Ta2WTiC4 [I-4m2], (100) surface, 4.4 Å film by HSE -> calculated energy band gap 0.00 eV
RbKCdSn [Amm2] by HSE -> calculated energy band gap 0.38 eV